DFT results

| compound | symmetry | theory | result | experiment |
|---|---|---|---|---|
| zinc germanium dinitride (ZnGeN₂) | R3m | PET-OMat-S (machine-learned potential) | C44 68.91 GPa | - |
| ordered Si₀.₅Ge₀.₅ | Cm | GW (G0W0 from PBE) | theoretical E_g 0.94 eV | Si0.5Ge0.5 (alloy, amorphous): optical gap = 1.43 eV (film, hydrogenated a-Si,Ge:H, about 50 at.% Ge, magnetron sputtered, Tauc plot) |